Computed values

Calculations on alpha-LiH2N ((110) in-plane biaxial strain of -1.5%) with DFT (r2SCAN) (remark: doubtful: two programs disagree under PBEsol) yield a harmonic average of the effective mass of holes over crystal directions of 3.879 m_e.